Simulation summary

Formula & Space group & Case & Theory & Theoretical E_gap [eV] \\
\hline
scandium zirconium gallium carbide (Sc2ZrGaC) & P4/mmm & - & HISS & 0.00 \\
GaInKNaF6 & F-43m & - & hybrid DFT (HSE06) & 5.10 \\
NaCd2InS4 & I-42m & - & hybrid DFT (HSE06) & 2.55 \\
ZrSiC2 & Pmn21 & with the lattice vectors of TiSiC2 & hybrid DFT (HSE06) & 1.05 \\
intermetallic CaPdAg4 & F-43m & - & r²SCAN+SOC & 0.00 \\
K2CaMgAs2 & P-4m2 & - & hybrid DFT (HSE06) & 1.88 \\
GeSi3 & Pmmn & -1.5% biaxial strain in the (001) plane & DFT (LDA) & 0.24 \\
Sn4SeTe3 & R-3m & with the lattice vectors of Pb4SeTe3 & hybrid DFT (HSE06) & 0.35 \\
Mg2Si2PSbAs2 & C2 & -3% biaxial strain in the (001) plane & vdW-DF3-opt1 & 0.82 \\
Sc8Se7S5 & C2 & - & hybrid DFT (HSE06) & 1.59 \\
scandium tantalum oxide (ScTaO4) & I-4m2 & - & hybrid DFT (HSE06) & 4.31 \\
cadmium bismuth oxide (Cd4Bi2O) & I4/mmm & - & HSEsol & 0.00 \\
barium zirconium lead oxide (Ba4Zr3PbO12) & Im-3m & uniaxial [111] strain of +0.8% & r²SCANh & 3.72 \\
intermetallic Ir2Hg5 & C2/m & - & hybrid DFT (HSE06) & 0.00 \\
B3PAsSb & P3m1 & - & hybrid DFT (HSE06) & 1.09 \\
barium magnesium vanadium oxide (Ba2MgV2O8) & R-3m & - & r²SCAN+D3(BJ) & 4.04 \\